* monoclinic Mg₃₁Ru₃₂SiP₃₂ in Cm, #8: GGA-PBEsol crystal density 6.00 g/cm³, decomposition energy (negative if stable) 17 meV/atom, DOS at E_F 0.41 per eV per atom
* hexagonal ScAuIn in P-62m, #189: r²SCAN crystal density 9.68 g/cm³, decomposition energy (negative if stable) 5 meV/atom, cohesive energy 4.03 eV/atom, DOS at E_F 0.22 per eV per atom
* triclinic Pr₁₇Dy₆InO₃₆ in P1, #1: r²SCAN crystal density 6.68 g/cm³, decomposition energy (negative if stable) 17 meV/atom
* Ti3CSb in Imma: r²SCAN crystal density 6.08 g/cm³, decomposition energy (negative if stable) 77 meV/atom, cohesive energy 5.54 eV/atom, DOS at E_F 0.58 per eV per atom
* tetragonal ordered HgTe₀.₅Se₀.₂₅S₀.₂₅ in I-42m, #121: r2SCANh crystal density 7.77 g/cm³, decomposition energy (negative if stable) 30 meV/atom
* β-NbH: r²SCAN crystal density 7.51 g/cm³, decomposition energy (negative if stable) -17 meV/atom, cohesive energy 4.66 eV/atom, DOS at E_F 0.25 per eV per atom [experimental value: NbH (phase not stated): density 7.6 g/cm³]
* scheelite-type SrMoO₄ in I4₁/a, #88: r²SCAN crystal density 4.69 g/cm³, decomposition energy (negative if stable) -256 meV/atom, cohesive energy 5.90 eV/atom [experimental value: density 4.662 g/cm³ (298 K)]
* TaSe3 in P21/m: rev-vdW-DF2 crystal density 7.95 g/cm³, decomposition energy (negative if stable) -47 meV/atom, DOS at E_F 0.17 per eV per atom
* Ni15CoSi8O32 in C2/m: r2SCAN+U crystal density 5.31 g/cm³, decomposition energy (negative if stable) 1 meV/atom
* triclinic K₇Ca₈Bi₈MgCl₄₈ in P1, #1: GGA-PBEsol crystal density 2.96 g/cm³, decomposition energy (negative if stable) 33 meV/atom
* LaPb2Bi2 in R-3m: r²SCAN crystal density 8.84 g/cm³, decomposition energy (negative if stable) 123 meV/atom, cohesive energy 3.23 eV/atom, DOS at E_F 0.58 per eV per atom
* tetragonal MgTiRh in P4/nmm, #129: r²SCAN crystal density 5.98 g/cm³, decomposition energy (negative if stable) -2 meV/atom, cohesive energy 4.54 eV/atom, DOS at E_F 0.50 per eV per atom